Calculated properties

compound, space group, case, functional, exfoliation energy per unit area from dispersion-uncorrected HSE06 [meV/Å^2]
TiTe5 (titanium telluride), "Cmcm, orthorhombic", "scheme: MBD-FI, parts: layers", HSE06 without dispersion (on r2SCAN+rVV10's structures), 0.0